Computed values

1. Ca interstitial in a-La2Si2O7, charge 0 e, most stable site in each amorphous cell, cell-averaged: r2SCAN (remark: this method missed its lab check; a learned potential made the glass) dNN of Ca 2.25 Å
2. gallium nitride (P6_3mc), substitutional Ca on the Ga site at a pure-edge threading dislocation (b = a), Burgers vector 1/3⟨11-20⟩, line along [0001], glide plane (1-100), core structure: 5/7 ring, one defect per 10.4 Å of line: r2SCAN dNN(Ca), bulk, q = -1 2.22 Å, q_Löwdin(Ca), bulk, defect charge -1 1.83 e